{"formula": "Pb2Rb2Te2S", "sg": "C2/m, No. 12", "xc": "r2SCAN+rVV10", "average QTAIM atomic volume of Rb [Å^3]": 31.1, "average QTAIM atomic volume of Pb [Å^3]": 34.4, "average QTAIM atomic volume of Te [Å^3]": 55.4, "average QTAIM atomic volume of S [Å^3]": 37.6}
{"formula": "Y2CaSi2S8", "sg": "Cc, No. 9", "xc": "DFT (r2SCAN)", "average QTAIM atomic volume of Ca [Å^3]": 14.5, "average QTAIM atomic volume of Y [Å^3]": 15.1, "average QTAIM atomic volume of Si [Å^3]": 5.2, "average QTAIM atomic volume of S [Å^3]": 29.5}
{"formula": "Zr4C2SbSe", "sg": "P-6m2, No. 187", "xc": "DFT (r2SCAN)", "average QTAIM atomic volume of Zr [Å^3]": 13.5, "average QTAIM atomic volume of C [Å^3]": 15.6, "average QTAIM atomic volume of Sb [Å^3]": 29.1, "average QTAIM atomic volume of Se [Å^3]": 24.1}
{"formula": "intermetallic TaFe2Pt8", "sg": "C2/m, No. 12", "xc": "DFT (r2SCAN)", "average QTAIM atomic volume of Ta [Å^3]": 11.5, "average QTAIM atomic volume of Fe [Å^3]": 9.8, "average QTAIM atomic volume of Pt [Å^3]": 16.8}
{"formula": "Na4Y3ScTe8 (sodium yttrium scandium telluride)", "sg": "R-3m, No. 166", "xc": "r2SCAN+rVV10", "average QTAIM atomic volume of Na [Å^3]": 10.0, "average QTAIM atomic volume of Y [Å^3]": 16.3, "average QTAIM atomic volume of Sc [Å^3]": 12.2, "average QTAIM atomic volume of Te [Å^3]": 48.3}
{"formula": "Zr6VTe2 (zirconium vanadium telluride)", "sg": "P-62m, No. 189", "xc": "DFT (r2SCAN)", "average QTAIM atomic volume of Zr [Å^3]": 18.9, "average QTAIM atomic volume of V [Å^3]": 22.1, "average QTAIM atomic volume of Te [Å^3]": 30.4}
{"formula": "TmP", "sg": "Fm-3m", "xc": "DFT (r2SCAN)", "average QTAIM atomic volume of Tm [Å^3]": 14.8, "average QTAIM atomic volume of P [Å^3]": 28.5}
{"formula": "intermetallic YRhSn2", "sg": "Cmcm, No. 63", "xc": "DFT (r2SCAN)", "average QTAIM atomic volume of Y [Å^3]": 16.5, "average QTAIM atomic volume of Rh [Å^3]": 22.1, "average QTAIM atomic volume of Sn [Å^3]": 24.2}
{"formula": "ZrK2Br4Cl2", "sg": "C2/m, No. 12", "xc": "r2SCAN+rVV10", "average QTAIM atomic volume of K [Å^3]": 22.6, "average QTAIM atomic volume of Zr [Å^3]": 12.1, "average QTAIM atomic volume of Br [Å^3]": 37.9, "average QTAIM atomic volume of Cl [Å^3]": 32.1}
{"formula": "Cs2CaAg2(SCN)6·2H2O", "sg": "P2_1/c, No. 14", "xc": "r2SCAN+rVV10", "average QTAIM atomic volume of Cs [Å^3]": 38.1, "average QTAIM atomic volume of Ag [Å^3]": 22.1, "average QTAIM atomic volume of Ca [Å^3]": 12.3, "average QTAIM atomic volume of C [Å^3]": 11.4, "average QTAIM atomic volume of O [Å^3]": 19.9, "average QTAIM atomic volume of N [Å^3]": 21.7}
{"formula": "FrHTe", "sg": "Amm2", "xc": "r2SCAN+rVV10", "average QTAIM atomic volume of Fr [Å^3]": 45.6, "average QTAIM atomic volume of H [Å^3]": 8.8, "average QTAIM atomic volume of Te [Å^3]": 51.4}
{"formula": "C2HCl5", "sg": "P2_1/c, No. 14", "xc": "r2SCAN+rVV10", "average QTAIM atomic volume of C [Å^3]": 6.4, "average QTAIM atomic volume of H [Å^3]": 5.5, "average QTAIM atomic volume of Cl [Å^3]": 28.2}